{"formula": "AuLuSi", "sg": "No. 187", "xc": "HSE06 + spin-orbit coupling", "undoped Seebeck coefficient (a, 300 K) [μV/K]": 0, "undoped Seebeck coefficient (a, 600 K) [μV/K]": 0, "undoped Seebeck coefficient (a, 900 K) [μV/K]": -2, "undoped Seebeck coefficient (c, 300 K) [μV/K]": -39, "undoped Seebeck coefficient (c, 600 K) [μV/K]": -66, "undoped Seebeck coefficient (c, 900 K) [μV/K]": -84}
{"formula": "galena (PbS)", "sg": "Fm-3m", "xc": "HSE06 + spin-orbit coupling", "undoped Seebeck coefficient (300 K) [μV/K]": 13, "undoped Seebeck coefficient (600 K) [μV/K]": 7, "undoped Seebeck coefficient (900 K) [μV/K]": 4}